Simulation summary

Within PBE, monoclinic Pb6SeTe5 in C2/m, #12 (remark: doubtful) is found to have a harmonic average of the effective mass of holes over crystal directions of 0.127 mₑ.